Calculated properties

(100)-oriented MnNi₃Ga surface (Cmmm, orthorhombic) by r2SCAN => surface formation energy 2.1 J/m^2
Cs2PdAs2 (Cmcm), (100) surface by r2SCAN+rVV10 => surface formation energy 0.4 J/m^2
Ca3Ti2O7 (Cmc21) by BSE on r2SCAN => linear dichroism in O K-edge XAS 1.29 Mb, BSE core-exciton binding energy of the first O K-edge peak 0.5 eV
ordered Mg₀.₅Hg₀.₅Te (I-42d, tetragonal), temperature: 300, mass of: Mg, mass: 200.6 by Boltzmann equation in r2SCAN, with Mg's mass set to 200.6 => directionally averaged κL at 300 K from the r2SCAN phonon BTE with one element's mass altered 1.15 W m-1 K-1, r2SCAN Boltzmann-transport lattice thermal conductivity κl along the best-conducting direction at 300 K after mass substitution on one element 1.18 W m-1 K-1, smallest principal component of the lattice thermal conductivity tensor at 300 K from the Boltzmann transport equation with r²SCAN and a modified mass for one element 1.13 W m-1 K-1, κ_lat anisotropy ratio (max/min) at 300 K from the r2SCAN phonon BTE with mass substitution on a single element 1.04, r2SCAN BTE isotope-pure κph at T = 300 K, averaged over directions, with one element assigned a different mass 1.15 W m-1 K-1, mean fractional linewidth ⟨Γ/ω⟩ at T = 300 K from the phonon BTE (r2SCAN, one element assigned a different mass) 3.62 %